{"formula": "F-Si(100) surface (2×1, 1 F on each dimer atom)", "case": "etch step (*Si)2(*SiF)SiF + HF(g) → (*Si)2SiF2 + *SiHF (HF breaking the Si-Si dimer bond; doped with As; As in place of a subsurface Si, two bonds from the site), 1.18 nm² slab model", "xc": "r2SCAN+rVV10", "remark": "a state is metallic, and so sensitive to the k-mesh", "difference in outward supercell dipole between the transition state and the starting surface (TS minus surface) [e Å]": 0.18, "transition-state Hirshfeld charge of the reacting fluorine atom [e]": -0.05, "transition-state Hirshfeld charge of the reacting hydrogen atom [e]": 0.12}